First-principles data

1. H6KMnNa in F-43m, #216: DFT (r2SCAN) average electron effective mass 1.96 mₑ